formula & symmetry & theory & remark & result \\
\hline
Sr₂NbN₃ (strontium niobium nitride) & C2/c & DFT (r2SCAN) & - & occupation n_4d per Nb atom 3.3; Nb 4d-band center vs. VBM (occupied states) -2.71 eV; occupation n_2p per N atom 4.4; N 2p-band center vs. VBM (occupied states) -1.59 eV \\
Ta₂Nb₂In intermetallic & C2/m & DFT (r2SCAN) & metallic, and in good metals electrons carry most of the heat & K/μ 2.71; P-wave velocity VP 4.56 km s⁻¹; shear wave velocity 2.27 km s⁻¹; Debye sound velocity vD 2.54 km s⁻¹; TD 285 K; minimal lattice thermal conductivity (k_min) 0.72 W m-1 K-1 \\
Zr2ZnAs & P21/m & DFT (r2SCAN) & - & worst-axis resistivity scaling figure of merit ρ0 × λ 39.2 ×10⁻¹⁶ Ω m² \\
NaCuScCl₅ (sodium copper scandium chloride) & C2/c & DFT (r2SCAN) & - & formation energy relative to the convex hull 35 meV atom⁻¹; crystal binding energy relative to isolated atoms 3.80 eV per atom; mass per unit volume 2.66 g/cc \\